Relaxed structures from a DFT study of an N dangling bond (backed by two Si) near the interface of SiO2 on Si3N4

They can include metastable forms and reference structures, such as a clean host or a free molecule. Learned potentials proposed many of the starting structures, and made any amorphous part.

A reaction's end (H11N81O75Si97), relaxed in r2SCAN:
264
Lattice="11.3 0 0 0 11.3 0 0.0291 0.0511 25.4063" pbc="T T T"
O 6.301 10.147 0.134
Si 6.87 8.627 0.238
N 1.794 6.471 0.336
Si 3.212 9.734 0.304
O 10.505 10.59 0.314
O 8.998 5.9 0.365
N 10.717 7.865 0.42
Si 9.629 2.255 0.68
O 4.992 5.929 0.787
N 4.185 8.368 0.809
O 11.083 2.947 0.929
N 1.672 9.269 0.87
Si 1.153 2.015 1.05
Si 6.123 4.805 1.079
N 3.774 11.151 1.085
N 8.302 3.102 1.285
Si 3.477 3.831 1.319
Si 5.508 10.917 1.279
Si 10.01 6.618 1.405
N 6.265 1.045 1.613
O 2.557 2.538 1.665
N 5.087 3.518 1.722
N 9.26 0.869 1.818
N 6.629 7.969 1.825
Si 10.619 11.127 1.878
N 11.204 5.507 1.996
Si 1.527 6.132 1.958
Si 7.775 1.6 2.071
N 0.676 0.882 2.212
N 2.717 4.964 2.333
N 7.109 5.287 2.428
Si 5.03 8.418 2.37
Si 1.303 9.191 2.569
Si 5.518 2.162 2.723
Si 8.037 3.897 2.798
N 10.98 9.77 2.849
N 5.205 10.058 2.797
Si 7.396 6.93 2.95
N 9.152 7.111 2.897
H 10.267 9.053 2.944
Si 3.755 11.021 2.882
N 1.476 7.542 3.071
N 7.076 2.552 3.41
Si 10.981 4.614 3.449
H 3.624 6.887 3.467
N 2.383 10.182 3.506
N 4.305 1.268 3.631
N 0.88 3.424 3.738
N 9.493 3.844 3.732
N 4.405 7.487 3.686
Si 0.708 1.693 3.827
Si 2.386 4.242 3.848
H 9.722 1.858 4.088
N 10.463 1.277 4.445
Si 9.659 6.718 4.535
N 11.163 5.993 4.639
N 6.827 7.379 4.582
N 2.419 5.668 4.733
Si 1.344 6.918 4.722
N 1.957 1.137 4.903
N 3.436 3.521 4.992
Si 3.524 1.858 5.106
N 8.441 5.549 5.115
Si 1.893 10.71 5.094
H 7.414 2.454 5.206
Si 5.243 7.206 5.158
Si 9.032 4.013 5.454
N 0.327 10.4 5.668
Si 10.281 0.302 5.777
Si 7.788 6.84 5.925
N 9.269 7.774 5.851
N 8.067 2.7 5.96
Si 3.31 4.984 5.962
N 4.87 5.661 6.022
N 1.85 7.696 6.213
N 3.074 10.137 6.234
N 8.919 10.675 6.275
H 10.862 4.984 6.366
H 5.556 10.672 6.408
N 10.181 4.287 6.65
N 5.065 8.271 6.557
N 4.176 1.529 6.685
Si 3.354 8.517 6.797
Si 9.296 9.077 6.898
Si 4.286 11.124 6.965
N 10.74 0.847 7.309
N 2.28 5.163 7.375
Si 5.795 5.265 7.436
N 7.007 6.548 7.402
Si 0.362 10.633 7.375
Si 7.472 2.481 7.551
N 6.066 3.536 7.65
Si 1.825 6.788 7.742
N 7.698 9.155 7.753
Si 7.985 10.891 7.753
N 6.8 0.862 7.92
Si 6.33 8.13 7.859
N 10.762 9.283 7.954
N 1.635 0.2 8.15
Si 4.676 2.544 8.09
Si 10.255 3.788 8.244
N 0.589 3.15 8.275
N 3.165 7.683 8.326
Si 0.534 1.486 8.411
N 8.93 2.708 8.509
Si 1.959 4.057 8.635
N 4.222 10.835 8.695
N 3.269 3.082 8.887
N 4.904 5.537 8.854
N 0.581 6.945 8.946
Si 5.667 0.365 9.239
N 8.882 11.165 9.195
Si 0.239 8.601 9.306
Si 4.296 7.01 9.446
Si 2.601 10.958 9.438
N 5.617 8.142 9.47
Si 9.406 1.464 9.6
N 10.22 4.85 9.591
H 5.274 4.976 9.614
N 5.102 1.854 9.713
N 1.697 9.54 9.875
N 11.091 1.266 9.976
H 9.367 4.828 10.131
N 1.706 4.823 10.171
Si 0.243 5.733 10.209
N 6.471 10.643 10.303
Si 3.572 2.291 10.424
N 2.42 0.985 10.675
Si 8.056 11.175 10.684
Si 5.864 9.136 10.849
N 10.9 8.684 10.896
N 8.438 1.578 10.994
N 3.859 6.493 11.04
H 8.791 7.048 11.05
Si 0.653 0.859 11.38
Si 2.924 5.018 11.358
Si 1.171 9.21 11.473
N 3.675 3.474 11.717
N 11.161 6.247 11.845
Si 9.97 7.54 11.774
O 7.037 8.739 11.938
N 4.461 9.181 11.915
N 8.706 10.751 12.241
Si 3.761 7.641 12.321
N 0.946 10.674 12.286
N 2.031 8.009 12.409
Si 9.083 1.166 12.504
N 10.784 1.596 12.605
O 2.228 5.409 12.788
O 5.617 4.745 12.929
Si 1.146 6.608 12.942
Si 7.434 9.939 13.01
N 6.087 11.069 13.041
Si 4.539 3.543 13.258
N 9.621 8.165 13.33
Si 4.606 10.253 13.321
H 10.188 8.986 13.523
O 3.259 11.138 13.535
O 5.421 2.25 13.603
O 8.051 1.628 13.697
N 4.659 7.056 13.755
Si 1.697 10.748 13.812
Si 6.016 5.968 13.915
O 7.466 6.756 13.901
Si 6.512 1.146 13.972
Si 0.122 1.893 14.139
O 1.222 3.069 14.173
O 0.832 6.873 14.524
Si 8.42 7.948 14.531
O 0.903 0.56 14.64
O 3.616 3.753 14.623
O 1.521 9.422 14.688
N 7.57 9.445 14.659
N 4.844 9.551 14.904
O 10.279 2.222 15.213
Si 4.518 7.921 15.248
O 6.199 5.164 15.324
Si 2.26 3.288 15.415
O 6.388 0.531 15.486
Si 1.53 8.013 15.465
Si 6.284 10.189 15.642
O 3.051 7.62 15.839
O 9.126 7.773 15.973
O 2.438 1.868 16.238
O 5.639 7.406 16.332
O 1.526 4.354 16.451
Si 6.336 5.974 16.714
Si 10.251 2.003 16.808
O 10.503 5.782 16.822
O 0.814 8.23 16.889
O 8.755 1.555 17.149
Si 9.31 6.788 17.238
O 0.091 0.963 17.263
O 7.83 6.101 17.336
O 6.16 9.953 17.252
Si 1.698 0.894 17.365
Si 0.218 4.665 17.406
O 1.974 10.57 17.475
O 10.592 3.363 17.581
O 5.472 5.139 17.754
Si 1.219 9.253 18.097
O 4.689 2.793 18.362
Si 7.979 1.789 18.538
O 7.283 3.254 18.584
Si 5.838 10.77 18.622
O 6.84 0.702 18.705
O 2.265 1.574 18.727
Si 5.805 3.911 18.734
O 9.681 7.502 18.661
O 11.094 9.71 18.729
O 4.381 0.161 18.757
O 0.611 5.125 18.892
Si 3.832 1.645 19.124
O 2.095 8.402 19.195
Si 9.986 8.845 19.541
O 9.062 1.494 19.694
O 8.565 9.573 19.768
O 6.036 9.84 19.942
O 5.737 4.61 20.183
O 3.838 6.559 20.203
Si 0.744 4.979 20.496
Si 2.51 7.471 20.478
O 3.933 2.116 20.666
O 1.843 3.81 20.714
O 1.321 6.444 20.941
Si 7.378 9.841 20.856
O 10.616 8.743 21.047
Si 4.838 5.61 21.082
Si 8.976 0.992 21.231
O 10.656 4.549 21.279
Si 3.135 3.243 21.505
O 7.674 11.327 21.489
O 10.249 0.066 21.596
O 2.893 8.458 21.717
O 8.959 2.412 22.018
O 3.987 4.546 21.971
O 5.795 6.535 21.974
O 7.281 8.71 22.013
Si 10.845 9.96 22.128
Si 10.042 3.551 22.448
O 1.124 10.267 22.361
O 2.659 2.452 22.806
Si 6.813 7.402 22.874
O 11.281 2.672 22.98
Si 2.192 9.207 22.957
O 8.094 6.485 23.276
O 10.129 9.464 23.486
Si 1.401 2.927 23.67
O 9.332 4.324 23.69
O 1.443 4.611 23.738
O 1.274 8.146 23.781
O 3.672 6.546 23.995
O 3.222 9.829 24.058
Si 8.33 5.36 24.433
N 6.109 7.787 24.389
Si 2.534 5.501 24.568
H 9.533 1.819 24.715
O 1.496 1.867 24.896
O 6.915 4.766 25.013
Si 4.698 7.169 25.127
Si 9.96 9.27 25.077
O 3.352 4.237 25.176
O 8.441 8.887 25.344
Si 1.073 7.99 25.374

A reaction's end (H11N81O75Si97), relaxed in r2SCAN:
264
Lattice="11.3 0 0 0 11.3 0 0.0291 0.0511 25.4063" pbc="T T T"
O 6.292 10.155 0.143
Si 6.867 8.64 0.239
N 1.794 6.462 0.329
N 10.715 7.838 0.346
Si 3.184 9.728 0.31
O 10.497 10.599 0.309
O 8.987 5.869 0.364
Si 9.633 2.211 0.695
O 5.009 5.941 0.8
N 4.177 8.368 0.812
O 11.074 2.941 0.924
N 1.649 9.254 0.861
Si 1.14 1.998 1.059
Si 6.128 4.807 1.083
N 3.751 11.147 1.084
N 8.3 3.079 1.278
Si 3.477 3.821 1.32
Si 10.057 6.593 1.312
Si 5.482 10.921 1.282
N 6.247 1.046 1.617
O 2.553 2.532 1.657
N 5.091 3.531 1.742
N 9.257 0.845 1.843
N 6.622 7.986 1.835
Si 10.605 11.037 1.927
N 11.203 5.514 1.99
Si 1.546 6.147 1.958
Si 7.767 1.577 2.07
N 0.648 0.887 2.228
N 2.717 4.958 2.328
N 7.158 5.302 2.419
Si 5.011 8.429 2.371
Si 1.181 9.2 2.571
Si 5.511 2.16 2.733
Si 8.05 3.877 2.782
N 10.879 9.664 2.826
N 5.182 10.063 2.8
N 9.174 7.253 2.887
H 9.485 8.274 2.859
Si 3.717 11.013 2.881
Si 7.352 6.942 2.961
N 1.506 7.537 3.061
N 7.076 2.55 3.41
Si 10.993 4.606 3.437
H 3.6 6.923 3.475
N 2.35 10.167 3.501
N 4.29 1.266 3.632
N 0.888 3.427 3.737
N 9.499 3.856 3.718
N 4.416 7.476 3.685
Si 0.697 1.689 3.822
Si 2.393 4.242 3.847
H 9.681 1.718 3.996
N 10.46 1.306 4.478
N 11.188 5.993 4.628
Si 9.704 6.726 4.599
N 6.824 7.387 4.588
N 2.433 5.668 4.732
Si 1.372 6.929 4.703
N 1.943 1.137 4.911
N 3.437 3.518 4.996
Si 3.51 1.853 5.108
N 8.467 5.575 5.079
Si 1.881 10.702 5.082
H 7.399 2.482 5.201
Si 5.234 7.206 5.166
Si 9.041 4.017 5.437
N 0.324 10.393 5.682
Si 10.285 0.295 5.78
Si 7.789 6.844 5.921
N 9.272 7.785 5.867
N 8.047 2.738 5.958
Si 3.313 4.979 5.963
N 4.875 5.659 6.023
N 1.857 7.696 6.208
N 3.07 10.139 6.233
N 8.914 10.68 6.28
H 10.883 4.968 6.368
H 5.551 10.673 6.415
N 5.066 8.269 6.563
N 4.169 1.529 6.688
N 10.169 4.307 6.65
Si 3.352 8.524 6.799
Si 9.301 9.093 6.915
Si 4.278 11.126 6.966
N 10.738 0.845 7.314
N 2.282 5.164 7.375
Si 5.794 5.263 7.439
N 7.013 6.543 7.397
Si 0.367 10.637 7.382
Si 7.466 2.49 7.55
N 6.057 3.537 7.657
Si 1.827 6.789 7.739
N 7.699 9.157 7.758
Si 7.98 10.898 7.756
N 6.797 0.869 7.918
Si 6.332 8.13 7.861
N 10.763 9.288 7.964
Si 4.668 2.542 8.091
N 1.637 0.207 8.157
Si 10.25 3.793 8.242
N 0.583 3.156 8.266
N 3.163 7.687 8.327
Si 0.531 1.491 8.411
N 8.926 2.711 8.506
Si 1.955 4.059 8.635
N 4.22 10.835 8.697
N 3.263 3.083 8.891
N 4.905 5.542 8.855
N 0.582 6.946 8.944
Si 5.663 0.367 9.239
N 8.879 11.169 9.196
Si 0.242 8.601 9.31
Si 4.293 7.014 9.447
Si 2.6 10.961 9.444
N 5.618 8.141 9.471
Si 9.405 1.467 9.599
N 10.215 4.854 9.59
H 5.271 4.98 9.615
N 5.097 1.854 9.715
N 1.698 9.541 9.879
N 11.091 1.275 9.978
H 9.367 4.822 10.137
N 1.702 4.823 10.172
Si 0.241 5.734 10.209
N 6.469 10.646 10.302
Si 3.569 2.292 10.427
N 2.418 0.986 10.682
Si 8.053 11.18 10.686
Si 5.864 9.139 10.85
N 10.901 8.684 10.899
N 8.437 1.582 10.995
N 3.856 6.494 11.04
H 8.789 7.052 11.049
Si 0.651 0.863 11.382
Si 2.921 5.018 11.359
Si 1.171 9.212 11.476
N 3.673 3.476 11.719
N 11.16 6.247 11.845
Si 9.969 7.541 11.775
O 7.038 8.741 11.938
N 4.461 9.181 11.916
N 8.705 10.755 12.241
Si 3.76 7.641 12.323
N 0.943 10.677 12.288
N 2.03 8.01 12.411
Si 9.082 1.169 12.505
N 10.783 1.599 12.607
O 2.226 5.409 12.788
O 5.617 4.745 12.93
Si 1.144 6.608 12.943
Si 7.434 9.94 13.011
N 6.086 11.069 13.042
Si 4.538 3.544 13.26
N 9.619 8.166 13.331
Si 4.605 10.253 13.322
H 10.187 8.986 13.525
O 3.257 11.137 13.536
O 5.418 2.25 13.604
O 8.049 1.63 13.698
N 4.658 7.056 13.756
Si 1.695 10.749 13.814
Si 6.015 5.968 13.916
O 7.465 6.756 13.901
Si 6.511 1.146 13.973
Si 0.122 1.896 14.141
O 1.225 3.069 14.172
O 0.828 6.873 14.523
Si 8.419 7.948 14.532
O 0.901 0.562 14.641
O 3.617 3.755 14.625
O 1.517 9.422 14.688
N 7.569 9.445 14.66
N 4.843 9.55 14.905
O 10.28 2.229 15.214
Si 4.516 7.92 15.249
O 6.198 5.163 15.325
Si 2.26 3.288 15.416
O 6.386 0.531 15.487
Si 1.526 8.013 15.464
Si 6.283 10.189 15.643
O 3.048 7.62 15.837
O 9.126 7.771 15.973
O 2.438 1.868 16.239
O 5.636 7.405 16.333
O 1.525 4.353 16.451
Si 6.334 5.973 16.716
Si 10.251 2.005 16.809
O 10.502 5.778 16.822
O 0.811 8.229 16.887
O 8.753 1.558 17.143
Si 9.31 6.785 17.238
O 0.089 0.962 17.262
O 7.829 6.101 17.336
O 6.158 9.95 17.252
Si 1.696 0.893 17.365
Si 0.218 4.665 17.409
O 1.973 10.569 17.474
O 10.593 3.361 17.587
O 5.471 5.138 17.756
Si 1.218 9.251 18.096
O 4.687 2.792 18.365
Si 7.977 1.788 18.533
O 7.281 3.253 18.584
Si 5.836 10.768 18.622
O 6.838 0.701 18.7
O 2.263 1.572 18.728
Si 5.804 3.909 18.736
O 9.683 7.498 18.66
O 11.093 9.708 18.729
O 4.38 0.159 18.758
O 0.614 5.126 18.893
Si 3.83 1.644 19.126
O 2.095 8.397 19.189
Si 9.987 8.84 19.541
O 9.062 1.488 19.685
O 8.564 9.565 19.767
O 6.036 9.839 19.941
O 5.739 4.608 20.186
O 3.84 6.554 20.202
Si 0.748 4.978 20.497
Si 2.514 7.471 20.475
O 3.932 2.112 20.668
O 1.845 3.808 20.715
O 1.326 6.443 20.942
Si 7.379 9.837 20.855
O 10.618 8.738 21.045
Si 4.836 5.606 21.085
Si 8.98 0.986 21.222
O 10.66 4.547 21.279
Si 3.134 3.237 21.509
O 7.678 11.322 21.486
O 10.256 0.062 21.58
O 2.904 8.467 21.705
O 8.962 2.406 22.007
O 3.987 4.54 21.974
O 5.79 6.533 21.98
O 7.278 8.707 22.014
Si 10.846 9.959 22.124
Si 10.045 3.543 22.441
O 1.124 10.263 22.359
O 2.658 2.443 22.808
Si 6.808 7.402 22.877
Si 2.198 9.206 22.949
O 11.281 2.666 22.979
O 8.087 6.479 23.278
O 10.115 9.472 23.477
Si 1.4 2.913 23.676
O 9.324 4.314 23.678
O 1.45 4.596 23.747
O 1.287 8.126 23.755
O 3.682 6.539 23.999
O 3.22 9.823 24.06
Si 8.318 5.34 24.418
N 6.11 7.792 24.394
Si 2.544 5.49 24.568
H 9.534 1.784 24.726
O 1.49 1.855 24.901
O 6.907 4.755 25.012
Si 4.698 7.173 25.132
Si 9.959 9.287 25.072
O 3.376 4.236 25.177
Si 1.084 7.986 25.349
O 8.443 8.883 25.364

A reaction's end (H11N81O75Si97), relaxed in HSE06:
264
Lattice="11.3 0 0 0 11.3 0 0.0291 0.0511 25.4063" pbc="T T T"
O 6.303 10.147 0.144
Si 6.867 8.627 0.246
Si 3.217 9.73 0.312
O 10.496 10.589 0.329
O 9.013 5.898 0.363
N 1.793 6.476 0.355
N 10.719 7.871 0.44
Si 9.633 2.257 0.7
O 5 5.922 0.793
N 4.194 8.37 0.816
N 1.678 9.269 0.882
O 11.082 2.954 0.953
Si 1.153 2.032 1.067
Si 6.132 4.799 1.085
N 3.779 11.146 1.093
N 8.3 3.1 1.299
Si 3.482 3.838 1.333
Si 5.51 10.913 1.289
Si 10.011 6.617 1.413
N 6.269 1.04 1.626
O 2.557 2.549 1.684
N 5.091 3.517 1.728
N 9.265 0.877 1.832
N 6.627 7.966 1.831
Si 10.622 11.133 1.887
N 11.206 5.513 2.011
Si 1.525 6.138 1.976
Si 7.776 1.601 2.082
N 0.679 0.887 2.218
N 2.717 4.969 2.343
N 7.114 5.286 2.431
Si 5.034 8.42 2.378
Si 1.305 9.197 2.578
Si 5.52 2.159 2.727
Si 8.036 3.897 2.809
N 5.205 10.058 2.804
N 9.15 7.11 2.899
H 10.273 9.06 2.946
N 10.984 9.777 2.856
Si 3.757 11.023 2.887
Si 7.395 6.925 2.954
N 1.475 7.548 3.084
N 7.076 2.55 3.417
Si 10.98 4.62 3.462
H 3.619 6.896 3.471
N 2.384 10.186 3.514
N 4.307 1.268 3.635
N 0.875 3.425 3.744
N 9.491 3.849 3.744
N 4.404 7.488 3.689
Si 0.708 1.693 3.83
Si 2.379 4.239 3.851
H 9.731 1.879 4.106
N 10.465 1.28 4.449
Si 9.653 6.717 4.534
N 11.159 5.997 4.647
N 6.822 7.379 4.579
N 2.412 5.665 4.734
Si 1.342 6.917 4.728
N 1.96 1.14 4.904
N 3.429 3.523 4.996
Si 3.523 1.86 5.106
N 8.434 5.555 5.111
Si 1.892 10.716 5.101
H 7.418 2.46 5.203
Si 5.24 7.203 5.158
Si 9.028 4.022 5.46
N 0.325 10.409 5.673
Si 10.282 0.305 5.779
N 9.261 7.778 5.844
Si 7.782 6.848 5.92
N 8.063 2.711 5.962
Si 3.307 4.986 5.961
N 4.867 5.661 6.018
N 1.857 7.693 6.215
N 3.069 10.138 6.24
N 8.919 10.678 6.273
H 10.841 5.007 6.373
H 5.55 10.664 6.425
N 5.061 8.27 6.553
N 4.176 1.529 6.683
N 10.169 4.306 6.659
Si 3.353 8.519 6.798
Si 9.291 9.082 6.892
Si 4.278 11.127 6.971
N 10.729 0.846 7.317
N 2.283 5.165 7.373
Si 5.792 5.268 7.429
N 7 6.552 7.394
Si 0.352 10.634 7.38
Si 7.468 2.486 7.551
N 6.063 3.54 7.65
Si 1.833 6.787 7.743
N 7.69 9.158 7.734
Si 7.977 10.892 7.745
Si 6.324 8.132 7.847
N 6.794 0.867 7.915
N 10.756 9.279 7.949
N 1.629 0.204 8.139
Si 4.677 2.542 8.085
Si 10.253 3.792 8.247
N 0.587 3.154 8.271
N 3.168 7.687 8.326
Si 0.531 1.49 8.41
N 8.928 2.711 8.506
Si 1.958 4.06 8.63
N 4.212 10.841 8.697
N 4.906 5.539 8.848
N 3.267 3.083 8.879
N 0.587 6.946 8.94
Si 5.661 0.367 9.232
N 8.875 11.158 9.183
Si 0.24 8.6 9.297
Si 4.301 7.012 9.438
Si 2.591 10.967 9.43
N 5.62 8.143 9.46
Si 9.409 1.453 9.578
N 10.223 4.856 9.591
H 5.278 4.98 9.606
N 5.093 1.854 9.705
N 1.691 9.545 9.86
N 11.088 1.26 9.967
H 9.379 4.824 10.141
N 1.712 4.828 10.162
Si 0.25 5.738 10.202
N 6.467 10.646 10.293
Si 3.563 2.293 10.412
N 2.407 0.991 10.663
Si 8.051 11.177 10.673
Si 5.873 9.135 10.838
N 10.907 8.677 10.888
N 8.442 1.573 10.974
N 3.868 6.489 11.03
H 8.803 7.035 11.039
Si 2.931 5.019 11.346
Si 0.652 0.853 11.367
Si 1.176 9.207 11.459
N 3.67 3.472 11.707
N 11.173 6.25 11.838
Si 9.977 7.534 11.766
O 7.055 8.742 11.915
N 4.479 9.166 11.908
N 8.709 10.755 12.226
Si 3.769 7.633 12.312
N 0.952 10.671 12.269
N 2.043 8.012 12.394
Si 9.086 1.167 12.484
N 10.79 1.587 12.59
O 2.239 5.416 12.774
O 5.604 4.735 12.934
Si 1.159 6.615 12.93
Si 7.445 9.934 12.994
N 6.095 11.058 13.025
Si 4.528 3.53 13.251
N 9.614 8.162 13.317
Si 4.621 10.236 13.307
H 10.182 8.977 13.517
O 3.273 11.115 13.507
O 5.411 2.237 13.585
O 8.043 1.637 13.662
N 4.661 7.051 13.748
Si 1.712 10.742 13.788
Si 6.514 1.142 13.946
Si 6.013 5.96 13.91
O 7.459 6.75 13.888
Si 0.119 1.877 14.129
O 1.177 3.087 14.202
O 0.845 6.885 14.509
Si 8.415 7.939 14.516
O 0.942 0.569 14.612
O 3.596 3.727 14.608
N 7.575 9.44 14.643
O 1.523 9.426 14.672
N 4.857 9.544 14.89
O 10.252 2.138 15.192
Si 4.526 7.917 15.237
O 6.203 5.161 15.318
Si 2.243 3.291 15.419
O 6.4 0.529 15.459
Si 1.54 8.023 15.453
Si 6.292 10.191 15.622
O 3.058 7.63 15.823
O 9.115 7.76 15.958
O 2.421 1.879 16.249
O 5.64 7.397 16.323
O 1.536 4.371 16.454
Si 6.338 5.968 16.708
Si 10.246 1.982 16.792
O 10.51 5.8 16.833
O 0.833 8.243 16.878
O 8.758 1.545 17.167
Si 9.303 6.792 17.235
O 6.161 9.967 17.234
O 0.093 0.965 17.273
O 7.829 6.099 17.331
Si 1.698 0.898 17.376
Si 0.215 4.666 17.393
O 10.583 3.368 17.509
O 1.972 10.577 17.488
O 5.481 5.125 17.742
Si 1.225 9.252 18.099
O 4.694 2.794 18.388
Si 7.982 1.786 18.551
O 7.285 3.248 18.596
Si 5.844 10.769 18.613
O 6.847 0.697 18.708
O 2.275 1.57 18.734
Si 5.813 3.911 18.739
O 9.661 7.512 18.655
O 11.099 9.693 18.734
O 4.392 0.164 18.76
O 0.593 5.079 18.893
Si 3.838 1.641 19.137
O 2.101 8.401 19.193
Si 9.982 8.843 19.545
O 9.056 1.495 19.713
O 8.566 9.574 19.778
O 6.042 9.835 19.927
O 5.75 4.631 20.176
O 3.84 6.566 20.215
Si 0.741 4.964 20.494
Si 2.506 7.469 20.477
O 3.926 2.103 20.681
O 1.845 3.808 20.726
O 1.315 6.436 20.912
Si 7.373 9.839 20.856
Si 4.843 5.613 21.082
O 10.606 8.743 21.053
Si 8.972 0.985 21.245
O 10.657 4.54 21.283
Si 3.137 3.24 21.512
O 7.668 11.321 21.495
O 10.238 0.056 21.613
O 2.87 8.451 21.724
O 8.967 2.402 22.035
O 4 4.538 21.958
O 5.793 6.533 21.984
O 7.266 8.709 22.011
Si 10.837 9.952 22.14
O 1.114 10.257 22.372
Si 10.043 3.55 22.455
O 2.662 2.464 22.821
Si 6.809 7.403 22.879
O 11.286 2.688 22.999
Si 2.183 9.202 22.969
O 8.088 6.487 23.283
O 10.129 9.458 23.502
Si 1.406 2.945 23.684
O 9.325 4.33 23.682
O 1.452 4.623 23.754
O 1.271 8.145 23.8
O 3.673 6.547 24.017
O 3.214 9.825 24.067
Si 8.333 5.363 24.436
N 6.11 7.787 24.396
Si 2.537 5.507 24.59
H 9.543 1.83 24.733
O 1.498 1.895 24.914
O 6.925 4.765 25.023
Si 4.706 7.166 25.14
Si 9.957 9.269 25.093
O 3.35 4.24 25.192
Si 1.073 7.993 25.391
O 8.44 8.886 25.359
